First-principles data

DFT (PBEsol) predicts that AgInTe2O8 in C2/m (-1.5% biaxial strain in the (001) plane) has a lowest zone-center optical phonon frequency (negative if imaginary) of 55.07 1/cm.

DFT (PBEsol) gives tetragonal cobalt monophosphide (CoP) in #109 a lowest zone-center optical phonon frequency (negative if imaginary) of 118.4 1/cm.

DFT (PBEsol) predicts that rhombohedral ZnGePAs in #160 (under an applied pressure of 4 GPa) has a lowest zone-center optical phonon frequency (negative if imaginary) of 59.41 1/cm.

DFT-LDA gives cubic V2WMo in #225 (under an applied pressure of 3 GPa) a lowest zone-center optical phonon frequency (negative if imaginary) of 201.8 1/cm.

PET-OMat-S (machine-learned potential) gives rhombohedral In3Al4P4As3 in #160 a lowest zone-center optical phonon frequency (negative if imaginary) of 32.86 1/cm.

MACE-MPA-0 (machine-learned potential) gives hexagonal RuGe in #191 a lowest zone-center optical phonon frequency (negative if imaginary) of -117.9 1/cm.

DFT (PBEsol) gives orthorhombic Ti4Bi2Sb5As in #38 a lowest zone-center optical phonon frequency (negative if imaginary) of 64.31 1/cm.

r2SCAN meta-GGA predicts that zinc monoxide (ZnO) (under uniaxial strain of +0.5% in the [1-100] direction) has a lowest zone-center optical phonon frequency (negative if imaginary) of 92.03 1/cm, a mean κ_lat (T = 300 K) of 49.12 W m-1 K-1, a lattice contribution to the thermal conductivity normal to the c axis at 300 K of 47.59 W m-1 K-1, a c-axis lattice thermal conductivity at 300 K of 52.18 W m-1 K-1 and a κ_l,avg (300 K, no isotope scattering) of 54.56 W m-1 K-1. As measured, unstrained ZnO (P63mc) has a thermal conductivity of 0.6 W/(cm K) and a thermal conductivity of 54 W/(m K) (single crystal, along c, 300 K). As measured, unstrained ZnO (wurtzite, P63mc) has a thermal conductivity of 60 W/(m K) (in the basal plane).

DFT-LDA gives triclinic SeTe2 in #1 (-1% (001) biaxial strain) a lowest zone-center optical phonon frequency (negative if imaginary) of 52.92 1/cm.

DFT (PBEsol) gives MnFe3 in P63/mmc (remark: doubtful) a lowest zone-center optical phonon frequency (negative if imaginary) of 165.1 1/cm.

MACE-MPA-0 (machine-learned potential) gives CoPdNi2N in P4/mmm a lowest zone-center optical phonon frequency (negative if imaginary) of 89.19 1/cm.

DFT (PBEsol) predicts that triclinic trizinc divanadate (Zn3V2O8) in #2 (under an applied pressure of 5 GPa) has a lowest zone-center optical phonon frequency (negative if imaginary) of 34.19 1/cm.